DFT results

[RPBE//r2SCAN+rVV10] α-cristobalite SiO2(101) with 4.9 single Si-OH groups per nm², reaction O-Sn(NMe2)3* → O-Sn(NMe2)(NMeCH2)* + HNMe2 (hydrogen transfer between ligands; following O-H* + Sn(NMe2)4 → O-Sn(NMe2)3* + HNMe2; the grafted Sn is bonded to one O of the surface), periodic surface cell, 1.63 nm² (remark: not checked against measurements; a lower path may exist; other bonds change too): reverse barrier from the adsorbed products = 1.92 eV
[HSE06 on r2SCAN+rVV10 geometries] anatase TiO2 supercell of 8 formula units with 1 Ti replaced by Bi and 1 H added interstitially, lowest-energy configuration found, zero stress (remark: the same calculation in r2SCAN+rVV10 missed its lab check; these methods wrongly put other TiO2 phases below rutile): total energy with respect to the rutile phase = -75.0 meV per formula unit
[r2SCAN-D4//ωB97X-D3(BJ)] the gas-phase ligand exchange TaI5 + BH3 → TaHI4 + BH2I (remark: not checked against measurements): ΔH_r(T = 298 K) = 17.4 kJ mol⁻¹
[B2GP-PLYP-D3(BJ)//ωB97X-D3(BJ)] gas-phase dissociative electron attachment e⁻ + acnac → CH3C(O)CHC(CH3)N⁻ + CH3, parent molecule: the neutral radical of the 4-methylamino-3-penten-2-onato ligand (remark: not checked against measurements): thermodynamic threshold energy at 0 K = 0.66 eV
[rev-vdW-DF2//r2SCAN+rVV10] (111)-oriented germanium in which every top surface atom carries one H atom, etch step (*Ge)SiHF2 + HF(g) → *GeH + SiHF3(g) (HF breaking the last Si-Ge back bond), supercell cross-section 1.25 nm² (remark: r2SCAN+rVV10 missed its lab check on barriers): forward barrier from the adsorbed state = 1.26 eV, transition-state energy minus the sum of the isolated reactant energies = 1.03 eV, reverse barrier from the adsorbed products = 2.31 eV
[transition-state theory on rev-vdW-DF2//r2SCAN+rVV10] Ru (0001), bare, reaction HfCpCl3 → Hf(C5H5)Cl2* + Cl* (HfCpCl3 = trichloro(cyclopentadienyl)hafnium) at a full inhibitor layer of acetylacetone (enol) (bound by Hacac → C5H7O2* + ½ H2; 2.5 per nm²), 10 Pa gas pressure, 1.57 nm² cell (remark: not checked against measurements; from a constrained structure, not a true saddle; the inhibitors move aside, over an unknown barrier; the product can fall back, so it assumes a further step that takes 1 s; the top may be a constrained point on the way into the layer; with estimated vibrations): log10(r_net / s⁻¹) per site at 150 °C, competing reactions neglected = -13.9, log10(r_net / s⁻¹) per site at 250 °C, competing reactions neglected = -14.0, log10(r_net / s⁻¹) per site at 350 °C, competing reactions neglected = -14.1
[CCSD(T)//ωB97X-D3(BJ)] gas-phase dissociation Ta(OMe) → Ta + OCH3 (remark: not checked against measurements; includes a large, rough spin-orbit shift; spin-contaminated; an atom's spin-orbit lowering may be too small): bond cleavage energy at 0 K = 4.44 eV
[DFT (r2SCAN)] a-InGaZnO (In:Ga:Zn = 5:1:6), O atom (bonded to 1 In and 3 Zn; 3.57 Å from the defect) at an O vacancy holding two H (charge +2; as one H on metal and a hydroxyl; the missing O was bonded to 2 In and 1 Ga; nearest metals Ga at 1.7 Å, In at 2.1 Å, Zn at 3.2 Å, In at 3.3 Å and Zn at 3.4 Å) (remark: not checked against measurements; a learned potential made the glass; without the cell's charged background, about 0.2 eV higher per unit of positive charge; with the core hole its sign may differ): initial-state O 1s core-level shift (CLS) from the mean O binding energy in the defect-free film = 0.18 eV, O 1s binding energy shift in the initial-state approximation, relative to the same atom without the defect = 0.12 eV
[ωB97X-D3(BJ) (ωB97X-V for some structures)] the gas-phase reaction Ru(cymene) + Si(NH2)4 → RuH(NHSi(NH2)3)(cymene), second reactant: a molecular model of an amino group; surface modeled: silicon nitride; cymene: p-cymene (remark: another of the model's groups binds in the highest saddle, which may lie too low): activation entropy ΔS‡ at 298 K and 1 bar (triplet pathway, relative to isolated reactants) = -170.3 J/(mol K), zero-point correction to the triplet barrier height measured from the separated reactants = -8.8 kJ mol⁻¹
[PBEsol (partly with r2SCAN force constants) + T-matrix and Boltzmann transport] α-aluminum oxide, Ga_Al, defect charge q = 0, n_def = 1 × 10^20 cm^-3, orientation-averaged (remark: the same calculation in r2SCAN missed its lab check): LTC at 300 K with the defect modelled solely by its mass difference ΔM = 31.9 W/(m K), lattice thermal conductivity at 300 K with defect scattering from force-constant changes only = 36.0 W/(m K)
[r2SCAN+rVV10] one Sc atom on a free-standing 1H-WSe2 sheet with an isolated W vacancy (remark: not checked against measurements; leaving the opening costs more): permeation barrier across the sheet, referenced to the lowest-energy site = 4.66 eV
[LC-ωPBE-D3(BJ)/SMD//B3LYP-D4] the aqueous reaction HF + SiH2Br(SiH3) → HBr + SiH2F(SiH3), undissociated molecules at 1 mol/L in pure water, no explicit solvent (remark: checked against only a few measurements; the continuum hydrates HF too weakly): Δ_rG(25 °C) = -16.7 kJ mol⁻¹
[r2SCAN+rVV10//rev-vdW-DF2] dissociation of adsorbed HCO into adsorbed CH and O on the Al/Co-terminated CoAl(110) surface (remark: the same calculation in rev-vdW-DF2 missed its lab check; the slab's lower magnetic state isn't used): E_a from the adsorbed reactant = 0.51 eV
[LAK ΔSCF on r2SCAN geometries] amorphous Ga-Zn-O with Ga:Zn = 1:5, Zn atom (neighbours O at 1.92, 1.95, 1.95 and 2.18 Å; nearest metal Zn at 2.84 Å; 3.42 Å from the defect) at an O vacancy (charge +2; the missing O was bonded to 4 Zn; nearest metals Zn at 2.3 Å, Zn at 2.7 Å, Zn at 2.8 Å, Zn at 3.4 Å and Zn at 3.7 Å) (remark: not checked against measurements; a learned potential made the glass; without the cell's charged background, about 0.2 eV higher per unit of positive charge): Zn 2p core-level shift (CLS) from the mean Zn binding energy in the pristine film = -0.13 eV
[rev-vdW-DF2//r2SCAN+rVV10] amorphous HfO2 with 3.3 Br per nm² put in place of OH, relative to a starting surface with 6.7 OH per nm², reaction OH(surface) + HBr(g) → Br(surface) + H2O(g), 1.20 nm^2 surface supercell (remark: not checked against measurements; a rebuilt layer, which a real surface needn't reach; one patch of a glass that a learned potential made): mean reaction energy between zero coverage and this coverage = -0.41 eV, mean reaction energy between 1.7 nm⁻² and this coverage = -0.28 eV
[r2SCAN+rVV10] a free-standing (101) film of 5 cation layers cut from tetragonal (P42/nmc) Hf0.5Zr0.5O2, indexed on a 3.6 × 3.6 × 5.2 Å cell, Hf and Zr in alternate planes, with 2 × (O replaced by 2 F) on each face per 45 Å² cell (remark: not checked against measurements; the k-mesh can miss a band edge): ionization potential (IP) at the face with the higher vacuum level = 9.23 eV, ionisation energy on the lower-vacuum-level side = 9.19 eV, electron affinity (EA) at the higher-vacuum-level face = 4.22 eV, E_vac − E_CBM on the side where the vacuum level is lower = 4.19 eV, theoretical band-gap energy (counting any surface states) = 5.01 eV
[DFT (r2SCAN)] low-density a-InGaZnO4 (ρ = 4.75 g/cm³), O atom (bonded to 2 In and 1 Ga; 3.02 Å from the defect) at interstitial H (charge -1; as H on metal; nearest metals Zn at 1.7 Å, In at 2.1 Å, Zn at 2.9 Å, In at 2.9 Å and Ga at 3.3 Å) (remark: such values missed their lab check; a learned potential made the glass; usually not the lowest form at this charge): oxygen-17 quadrupolar coupling C_Q = 5.34 MHz, EFG asymmetry parameter η = 0.21
[scalar-relativistic r2SCAN] an isolated pair of neutral In and Sn atoms, lowest electronic state found, spin-unrestricted: ⟨S²⟩(R = 1.4 Å) = 0.76, ⟨S²⟩(R = 1.5 Å) = 0.76, ⟨S²⟩(R = 1.6 Å) = 0.76, ⟨S²⟩(R = 1.8 Å) = 0.76, ⟨S²⟩(R = 2 Å) = 0.76, ⟨S²⟩(R = 2.2 Å) = 3.75
[LC-ωPBE-D3(BJ)/SMD//B3LYP-D4] the aqueous reaction HCl + Ga(OH)2(OGa(OH)2(H2O))(H2O) → GaCl(OH)2(H2O) + Ga(OH)3(H2O), undissociated molecules at 1 mol/L in pure water, no explicit solvent (remark: checked against only a few measurements): Δ_rG(25 °C) = -22.4 kJ mol⁻¹
[r2SCAN+rVV10] borophosphosilicate glass (Si28B6P4O75, B:P:Si = 3:2:14), reaction Si-O + HF → Si-F + H-O of one molecule with one Si-O bond, one 1.62 Å bond taken as typical, in a 143° Si–O–Si linkage with 4 O on the attacked Si and 2 Si on the leaving-group O, on reaching the transition state (remark: the glass is a bond-switching model; the highest of 2 saddles): imaginary normal-mode frequency with the remainder of the glass matrix immobilized = 238 cm-1, interatomic distance from the attacked Si center to the leaving-group O = 1.79 Å, separation between the Si under attack and the incoming molecule's F = 1.88 Å, distance between the F of the molecule and the transferred H = 1.33 Å, separation between the departing oxygen and the hydrogen being transferred = 1.08 Å
[rev-vdW-DF2] AlClI3 adsorbed on Al-terminated Al3Ti(110) (remark: this method missed its lab check; a bond is so stretched that an adsorbate may be little more than its pieces): formation energy referenced to solid Al and gas-phase HCl, HI and H2 = -5.97 eV
[optB88-vdW//rev-vdW-DF2] orthorhombic scandium monosilicide (ScSi) in Cmcm, #63, (010) facet, outer planes as cut: Si/Si/Sc/Sc at depths of 0.0/1.6/2.2/4.4 Å, axes: 4.0 × 9.9 × 3.7 Å (remark: not checked against measurements): vacuum work function = 5.59 eV
[optB88-vdW//rev-vdW-DF2] SiH3OC(CH3)(CHC(CH3)(O))* → SiH2OC(CH3)(CHC(CH3)(O))* + H* on Ni/Si-terminated NiSi(111) (remark: the same calculation in rev-vdW-DF2 missed its lab check; a lower, chelated state may have been missed; the barrier may be too low, as DFT didn't follow the whole path): E_a from the adsorbed reactant = 0.31 eV
[B2GP-PLYP-D3(BJ)//ωB97X-D3(BJ)] ionizing collision of an electron with a free SbF2Br molecule producing SbF2 + Br⁺ + 2e (remark: not checked against measurements): thermodynamic threshold energy at 0 K = 14.68 eV
[PBEsol on HSE06 geometries] silicon (Si), As_Si–N_i complex, charge +1, spin 1/2, about C1 symmetry, nucleus: Si with 4 Si at 2.36 to 2.45 Å, 5.67 Å from the atom with the most spin (remark: this charge is never the stable one): site spin magnetisation (Voronoi-cell integration) = 0.056 electrons
[LAK on r2SCAN geometries] a-InGaZnO (In:Ga:Zn = 1:2:1), Ga atom (bonded to 5 O; 3.95 Å from the defect) at an O vacancy holding one H (charge +1; as H on metal; the missing O was bonded to 3 Ga; nearest metals Ga at 1.9 Å, Ga at 2.3 Å, Ga at 2.3 Å, Zn at 2.5 Å and Ga at 3.4 Å) (remark: such values missed their lab check; a learned potential made the glass): gallium-71 quadrupolar coupling C_Q = 20.3 MHz
[DFT (r2SCAN)] a-Al2O3/a-Si3N4 interface with a nearby nitrogen vacancy, 0.2 Å from interface 2 in a-Si3N4, coordinated by 2 Al and 2 Si (remark: one site in one model; a metastable level in HSE06; the defect moves or rebonds away from this site; includes a wider rearrangement of the stack; the same calculation in HSE06 missed its lab check): Fermi level above the amorphous Si3N4 VBM at which charge states +2 and +1 have equal formation energy = 0.27 eV
[harmonic transition-state theory on r2SCAN+rVV10//rev-vdW-DF2] the reaction Ti(NH2)Cl3* → Ti(NH2)Cl2* + Cl* on N/Ti-terminated TiN(100) (remark: the same calculation in rev-vdW-DF2 missed its lab check on barriers): log10 of the rate constant of the forward reaction in s⁻¹ at 200 °C = 0.2, log10 of the rate constant of the forward reaction in s⁻¹ at 300 °C = 2.5, log10 of the rate constant of the forward reaction in s⁻¹ at 400 °C = 4.1, 300 °C reverse rate constant per site at unit coverages, log10(k/s⁻¹) = 10.8
[ωB97M-V//ωB97X-D3(BJ)] NH2⁻ + La(NH2)2 fragmentation channel in DEA to gaseous La(NH2)3 (remark: not checked against measurements): thermodynamic threshold energy at 0 K = 3.44 eV
[LAK on r2SCAN geometries] GaAs:Ge (F-43m, N_Ge = 3.4×10²⁰ cm⁻³, 1.56% of Ga sites), neutral dopants on a regular lattice, r2SCAN cell of the dopant-free crystal, SOC off (remark: not checked against measurements; the conduction band edge is ill-defined): E(lowest split CBM level, doped) − E_CBM(undoped) = -0.206 eV, spectral weight of the lowest CBM-derived level = 48 %, change in energy on doping of the second-lowest level arising from the conduction band edge splitting = 0.081 eV, spectral weight of the second-lowest sublevel of the split CBM = 49 %
[DFT (r2SCAN)] orthorhombic Ru2Si in Pnma, #62, hop of a host Ru atom into an adjacent Ru vacancy, diffusion step of 2.75 Å between Ru sites, from 4c (closest atom Si, 2.45 Å away) to 4c (closest atom Si, 2.44 Å away), displacement -0.35, 0, 0.28 in lattice coordinates (remark: not checked against measurements; may depend on the cell's size): migration barrier = 1.60 eV, reverse migration barrier = 1.41 eV
[PBE0-D3(BJ)] gas-phase reaction Ag(NEt2) → AgH + EtN=CHMe (remark: not checked against measurements): 298 K reaction enthalpy = 35.9 kJ mol⁻¹, reaction entropy at 298 K and 1 bar = 155 J/(mol K)